Computed values

Q: What does r²SCAN + one-dimensional multiphonon theory with HSE06 coupling give for the complex formed by a C atom occupying an O lattice site and an O-site vacancy in alpha-alumina (spin-polarized, total moment 1 μB at charge state -1 and 0 μB at charge state -2, not the lowest-energy structure but a metastable one at charge state -1) (remark: such values missed their lab check badly, and real capture can be far faster)?
A: The σ_n (direct multiphonon, 300 K, q = -1) is 3.6e-20 cm².

Q: What does r²SCAN + one-dimensional multiphonon theory with HSE06 coupling give for the complex formed by an Al atom occupying a Ga lattice site and a Ga-site vacancy in wurtzite gallium nitride (M_tot = 2 μ_B at q = -1, M_tot = 1 μ_B at q = -2) (remark: the carrier moves to other atoms on the way, and a lower barrier may exist; such values missed their lab check badly, and real capture can be far faster)?
A: The σ_n (direct multiphonon, 300 K, q = -1) is 7.2e-22 cm².

Q: What does HISS + one-dimensional multiphonon theory with HSE06 coupling give for the complex formed by a substitutional Bi atom and interstitial Si in diamond cubic silicon (spin-polarized, total moment 1 μB at charge state +2 and 0 μB at charge state +1, not the lowest-energy structure but a metastable one at charge state +2) (remark: one charge is never the lowest (negative U); the pair isn't bound at some charges; one vibration describes it poorly; such values missed their lab check badly, and real capture can be far faster)?
A: The hole capture cross section by direct multiphonon emission at room temperature for the defect in charge state +1 is 6.2e-16 cm².

Task: estimate the HSE06 + one-dimensional multiphonon theory result for P on C's site next to P on Si's site in 4H-SiC [P63mc] (on the hexagonal site of C and the quasi-cubic site of Si, net spin 1 μB at charge +1 and 0 μB at charge 0) (remark: one charge is never the lowest (negative U); from an extrapolated curve; depends on where the coupling is taken; such values missed their lab check badly, and real capture can be far faster).
Answer: hole capture cross section by direct multiphonon emission at room temperature for the defect in charge state 0 5.5e-23 cm², hole capture cross section by direct multiphonon emission at 150 K for the defect in charge state 0 1.9e-23 cm², hole capture cross section by direct multiphonon emission at 450 K for the defect in charge state 0 2.3e-22 cm², hole trapping coefficient at room temperature via direct multiphonon emission, trap charge state 0 prior to capture 5e-16 cm³/s and activation energy of the hole capture cross section near 300 K for charge state 0 0.07 eV

Task: estimate the DD-r²SCAN + one-dimensional multiphonon theory with HSE06 coupling result for the complex formed by an O-site vacancy and an O-site vacancy in m-hafnium oxide (O sites: CN = 4 to Hf, d_avg = 2.20 Å, and CN = 4 to Hf, d_avg = 2.20 Å, M = 0 μB (q = 0), 1 μB (q = -1), metastable at q = 0) (remark: other routes probably dominate; such values missed their lab check badly, and real capture can be far faster).
Answer: σ_n (direct multiphonon, 300 K, q = 0) 5.3e-19 cm²